DFT results

[PBEsol] tetragonal Li₆S₂Se (I4/mmm, no. 139), (001) plane strained biaxially by +1.5%, remaining dimensions unchanged (remark: without LO-TO splitting): highest Γ-point phonon frequency = 468 1/cm